Calculated properties

Crystal, Symmetry, Method, Result
CuSeO3, P21/m, r2SCAN+U+rVV10, ⟨V_Bader⟩(Cu) 11.3 Å3; ⟨V_Bader⟩(Se) 14.7 Å3; ⟨V_Bader⟩(O) 14.0 Å3
CsCdAuSe2, Cmme, r2SCAN+rVV10, energy separation between the two highest valence bands 0.11 eV